Simulation summary

When the aqueous cleavage of the Si-O bond of Si(OH)2-O in the ring Si(OH)2O(SiH2O)3 (a cluster model of SiO2) by HF2⁻ with NH4⁺ (3 further explicit waters, etchant at 1 mol/L, its parts already together, associative path) is calculated with ωB97M-V/SMD//B3LYP-D4 (remark: this method missed its lab check), the ΔE_elec of the product complex vs. separated reactants is -58.7 kJ mol⁻¹.
When an O atom (bonded to 1 In and 3 Zn; 2.81 Å from the defect) at an O vacancy with one H 3.0 Å away (charge -1; as H on metal; the missing O was bonded to 1 In and 3 Zn; the metals nearest to the vacant site are Zn at 1.4 Å, Zn at 1.5 Å, In at 2.1 Å, Zn at 2.5 Å and Zn at 3.2 Å) in amorphous indium zinc oxide with an atomic In:Zn ratio of 1:3 is calculated with r2SCAN (remark: not checked against measurements; a learned potential made the glass; it may ionize in a larger cell; metals trap two of the electrons, and in HSE06 such forms are almost never as stable as charge +1; without the cell's charged background, about 0.2 eV higher per unit of positive charge; with the core hole its sign may differ), the initial-state O 1s core-level binding energy shift relative to the O average in the defect-free film is 0.18 eV and the initial-state O 1s core-level shift (CLS) from the same atom's binding energy in the pristine structure is 0.04 eV.
When an In atom (bonded to 5 O; to 6 O without the defect; 3.87 Å from the defect) at an O vacancy (charge +2; the missing O was bonded to 2 In and 2 Zn; nearest metals In at 2.1 Å, Zn at 2.4 Å, In at 2.5 Å, Zn at 2.7 Å and Zn at 2.9 Å) in amorphous In-Ga-Zn oxide (In:Ga:Zn = 5:1:3) is calculated with r2SCAN (remark: such values missed their lab check, which had only other elements; a learned potential made the glass; includes a lasting rearrangement of the glass), the QCC C_Q for In-115 is 194 MHz and the quadrupole asymmetry parameter η is 0.28.
When a surface Zr atom (bonded to 5 O, and to O of the adsorbate; 1.0 Å below the adsorbate-free surface's top heavy atom) beside reacted tBuOH (split into C4H9O (on Zr) and H (on O)) on ZrO2(-111) (monoclinic, clean surface) (adsorbed at an areal density of 0.75/nm²) is calculated with r2SCAN ΔSCF on r2SCAN+rVV10 geometries (remark: its lab check passed, but had no case like this; its calibration, in a metal, may not carry over; other products may be lower; less sure for a transition metal in a compound), the Zr 3d5/2 core-level binding energy (CLBE, from the surface's pre-adsorption vacuum level, aligned to one measured peak) is 186.59 eV.